Simulation summary

According to r²SCAN, Li substituting for Hf in monoclinic HfO₂ (space group P2₁/c) (charge -1) has a Bader charge of Hf (one atom 3.7 Å from the defect's centre) of 2.61 e.
At the r²SCAN on r²SCAN+rVV10 geometries level, a Hf atom (in C4H15HfN2O3Si; bonded to 3 O and N, and to 2 O of the surface) of the adsorbed product of the step Hf-O-H* + SiH(NMe2)3 → Hf-O-SiH(NMe2)2* + HNMe2 (earlier: HfCl4 binds at O-H and loses Cl as HCl, then H2O replaces the grafted group's Cl with OH, releasing HCl (three times)) on α-cristobalite SiO2(101) with 4.9 single silanols per nm² (coverage 0.61 per nm²) (remark: the product may have lower forms) shows a Bader charge of Hf (ground state) of 2.64 e, a Bader charge of Hf (with the core hole, counting its charge) of 2.80 e and an adsorbate's gain of Bader electrons with the core hole (which overstates the charge transfer) of 0.29.
At the r²SCAN on r²SCAN+rVV10 geometries level, a Hf atom (in C4H12HfN2; bonded to 2 N, and to 3 N of the surface) of the adsorbed product of the step N-H* + N-Hf(NMe2)3* → (N)2Hf(NMe2)2* + HNMe2 (earlier: Hf(NMe2)4 binds at N-H and loses NMe2 as HNMe2) on (0001) face of beta-Si₃N₄ bearing 6.0 NH₂ and 6.0 NH species per square nanometre (coverage 0.67 per nm²) (remark: the product may have lower forms) shows a Bader charge of Hf (ground state) of 2.36 e, a Bader charge of Hf (with the core hole, counting its charge) of 2.37 e and an adsorbate's gain of Bader electrons with the core hole (which overstates the charge transfer) of 0.51.
According to r²SCAN, a Hf atom (bonded to 7 O at 2.04 to 2.38 Å; 2.1 Å from the defect's centre; 3.2 Å into the monoclinic HfO2(010) from the electrode's outer plane) at an O vacancy (2.1 Å into the monoclinic HfO2(010) from the electrode's outer plane) in a stack of monoclinic HfO2(010) between TiN(001) electrodes with 7.5 more O per nm² (remark: one small model of the interface; includes a wider rearrangement of the stack) has a Bader charge of Hf (ground state) of 2.73 e and a gain of electrons on the atom with a core hole (in the bands within about 1 eV of the Fermi level) of 0.31.
At the r²SCAN level, a vacant O site in ZrHfO₄ (space group Pc) (polar orthorhombic phase, Hf and Zr in alternate (001) planes, charge +2, on the O site with 2 Hf at 2.04 to 2.14 Å and 1 Zr at 2.17 Å, atom: Hf with 6 O at 2.04 to 2.17 Å, 2.3 Å from the defect) shows a Bader charge of Hf (ground state) of 2.60 e and a change in the Bader charge of Hf (from the perfect crystal) of -0.06 e.
According to r²SCAN on r²SCAN+rVV10 geometries, a Hf atom (in Cl3Hf; bonded to 3 Cl, and to Si of the surface) of the adsorbed product of the step Si-H* + HfCl4 → Si-HfCl3* + HCl on Si(100)-(2×1), with one H on each dimer atom (coverage 0.85 per nm²) (remark: the product may have lower forms) has a Bader charge of Hf (ground state) of 2.09 e.
At the r²SCAN level, cleavage through a sheet of Hf on Cu sites in the (111) plane of Cu (space group Fm-3m) (4.52 Hf per nm² or 1 per 4 primitive cells of the plane, neutral cell, cut between atomic planes 2.06 Å apart, with Hf in the crystal before cleaving) shows a Bader charge of Hf of 1.46 e, a shortest Hf-Cu distance of 2.527 Å and an expansion normal to the sheet of 0.26 Å.
According to r²SCAN on r²SCAN+rVV10 geometries, a Hf atom (in C6H18HfN3; bonded to 3 N, and to N of the surface) of the adsorbed product of the step Hf(NMe2)4 → Hf(NMe2)3* + NMe2* on bare TiN (100) substrate (coverage 0.86 per nm²) (remark: the program warned about the relaxation's electronic state; the product may have lower forms) has a Bader charge of Hf (ground state) of 2.14 e, a Bader charge of Hf (with the core hole, counting its charge) of 1.86 e and an adsorbate's gain of Bader electrons with the core hole (which overstates the charge transfer) of 1.11.
According to r²SCAN, a vacant O site in zircon-type HfSiO₄ (charge +2) has a Bader charge of Hf (one atom 2.3 Å from the defect's centre) of 2.70 e, a Bader charge of O (one atom 2.3 Å from the defect's centre) of -1.49 e, a Bader charge of Hf (one atom 2.4 Å from the defect's centre) of 2.73 e, a Bader charge of O (one atom 2.4 Å from the defect's centre) of -1.52 e, a Bader charge of Si (one atom 2.5 Å from the defect's centre) of 3.16 e and a Bader charge of O (mean over 4 atoms 2.7 Å from the defect's centre) of -1.48 e.
At the r²SCAN level, an excess Hf atom in non-crystalline Ta₃₆Si₁₄N₅₀ (relaxed from the largest voids, mean over sites) (remark: a learned potential made the glass) shows a Bader charge of Hf (at rest) of 2.23 e, a Bader volume of Hf (at rest) of 11.7 Å³, a magnetic moment of Hf (at rest) of 0.0 μB and a distance from Hf to its nearest atom (at rest) of 2.10 Å.
According to r²SCAN on r²SCAN+rVV10 geometries, a Hf atom (in C6H18HfN3; bonded to 3 N, and to 2 N of the surface) of the adsorbed product of the step N-H* + Hf(NMe2)4 → N-Hf(NMe2)3* + HNMe2 on AlN(10-10) fully covered with Al-NH₂ and N-H groups (one NH₂ per top Al, one H per top N) (coverage 1.08 per nm²) (remark: the product may have lower forms) has a Bader charge of Hf (ground state) of 2.40 e, a Bader charge of Hf (with the core hole, counting its charge) of 2.40 e and an adsorbate's gain of Bader electrons with the core hole (which overstates the charge transfer) of 0.31.